Calculated properties

| Formula | Space group | System | Functional | Result | measured |
|---|---|---|---|---|---|
| Lu₂S₅Sn | Pmmn | - | r2SCAN | crystallographic density Dx 5.21 g cm⁻³; E_coh 4.94 eV atom⁻¹ | - |
| GaTc₂Ti | Fm3̄m | - | PBEsol | crystallographic density Dx 9.21 g cm⁻³; energy relative to competing phases 173 meV atom⁻¹; total DOS at the Fermi energy 1.10 per eV per atom | - |
| CHgTa₂ | P6₃/mmc | - | r2SCAN | crystallographic density Dx 15.49 g cm⁻³; energy relative to competing phases 127 meV atom⁻¹; E_coh 6.39 eV atom⁻¹; total DOS at the Fermi energy 0.31 per eV per atom | - |
| Cs2AlTiO3N | R3 | - | r2SCAN | crystallographic density Dx 4.56 g cm⁻³; energy relative to competing phases 39 meV atom⁻¹; E_coh 5.22 eV atom⁻¹ | - |
| Sb₄Se₅Te | R3̄m | - | r2SCAN+rVV10 | crystallographic density Dx 5.97 g cm⁻³; E_coh 2.95 eV atom⁻¹ | - |
| Sr9Y2O12 | P-3m1 | - | r2SCAN+rVV10 | crystallographic density Dx 5.16 g cm⁻³; energy relative to competing phases 15 meV atom⁻¹; E_coh 5.85 eV atom⁻¹ | - |
| BiLiS₂ | I4₁/amd | - | r2SCAN | crystallographic density Dx 5.38 g cm⁻³; energy relative to competing phases 12 meV atom⁻¹; E_coh 3.28 eV atom⁻¹ | - |
| B₂Co₃Hf | P6/mmm | - | r2SCAN | crystallographic density Dx 10.43 g cm⁻³; energy relative to competing phases 51 meV atom⁻¹; E_coh 5.97 eV atom⁻¹; total DOS at the Fermi energy 0.32 per eV per atom | - |
| CaMg₅N₆O₂Ta₂ | Pc | NSP calculation | r2SCAN | crystallographic density Dx 6.26 g cm⁻³; E_coh 5.45 eV atom⁻¹ | - |
| β-O₅V₂ | - | - | r2SCAN+U+rVV10 | crystallographic density Dx 3.87 g cm⁻³; energy relative to competing phases 16 meV atom⁻¹ | O5V2 (Pmmn): density = 3.357 g/cm³ |
| RhPS | P213 | - | r2SCAN+rVV10 | crystallographic density Dx 6.11 g cm⁻³; energy relative to competing phases 17 meV atom⁻¹; E_coh 5.02 eV atom⁻¹ | RhPS (pyrite type): density = 6.14 g/cm³ (298 K, X-ray density) |
| Ba2AgBi | Fm-3m | - | r2SCAN | crystallographic density Dx 6.58 g cm⁻³; energy relative to competing phases 52 meV atom⁻¹; E_coh 3.10 eV atom⁻¹ | - |
| InO | P6₃/mmc | - | r2SCAN | crystallographic density Dx 6.59 g cm⁻³; energy relative to competing phases 97 meV atom⁻¹; total DOS at the Fermi energy 0.03 per eV per atom | - |
| Ba2Sr4Er3Nb3O18 | P-3 | no spin | r2SCAN+rVV10 | crystallographic density Dx 6.62 g cm⁻³ | - |
| FeCo5Ga4 | P4/mmm | - | r2SCAN | crystallographic density Dx 8.98 g cm⁻³; energy relative to competing phases 14 meV atom⁻¹; E_coh 4.17 eV atom⁻¹; total DOS at the Fermi energy 0.26 per eV per atom | - |
| Mg4Pt3Cd | Im-3m | - | r2SCAN+rVV10 | crystallographic density Dx 10.18 g cm⁻³; E_coh 4.02 eV atom⁻¹; total DOS at the Fermi energy 0.369 per eV per atom | - |
| Ba₃Ni₂ | P6̄m2 | - | r2SCAN | crystallographic density Dx 4.56 g cm⁻³; E_coh 3.05 eV atom⁻¹; total DOS at the Fermi energy 0.63 per eV per atom | - |
| AgAuHg | Ama2 | - | r2SCAN+rVV10 | crystallographic density Dx 15.28 g cm⁻³; energy relative to competing phases 42 meV atom⁻¹; E_coh 2.59 eV atom⁻¹; total DOS at the Fermi energy 0.28 per eV per atom | - |
| SbSe | Cmce | - | r2SCAN+rVV10 | crystallographic density Dx 5.99 g cm⁻³; E_coh 2.98 eV atom⁻¹ | - |
| CuSSe | P2₁3 | - | r2SCAN | crystallographic density Dx 5.47 g cm⁻³; energy relative to competing phases 58 meV atom⁻¹; E_coh 3.26 eV atom⁻¹; total DOS at the Fermi energy 0.53 per eV per atom | - |
| Cl₄NaSr | I4₁/amd | - | r2SCAN | crystallographic density Dx 2.59 g cm⁻³; energy relative to competing phases 159 meV atom⁻¹; E_coh 3.33 eV atom⁻¹; total DOS at the Fermi energy 0.20 per eV per atom | - |
| Cu₂O₁₁Ta₄ | C2/c | - | r2SCAN+U | crystallographic density Dx 8.17 g cm⁻³ | - |
| BrFSn | P2₁ | - | r2SCAN | crystallographic density Dx 4.31 g cm⁻³; E_coh 3.44 eV atom⁻¹ | - |
| GaMgNO | Pca2₁ | - | r2SCAN | crystallographic density Dx 4.39 g cm⁻³; energy relative to competing phases 131 meV atom⁻¹; E_coh 4.73 eV atom⁻¹ | - |